| Compound | Case | Functional | Remark | Isotropic hyperfine coupling constant A_iso of the 95Mo nucleus with the most spin density, charge state -1 [MHz] |
|---|---|---|---|---|
| sulfur-vacancy–hydrogen complex near the interface of amorphous-SiO2-capped monolayer MoS2 | 1.5 Å from interface 1 in monolayer MoS2 | HSE06+D3(BJ) | one site in one model; this method missed its lab check | 27.5 |